Calculated properties

According to GGA-PBE, GeSi2N4 (Pm, No. 6) (+1.5% biaxial strain parallel to (100)) has a longest center-to-vertex distance in the Ge coordination polyhedron of 1.877 Å and a strain perpendicular to the (100) plane of -1.133 %.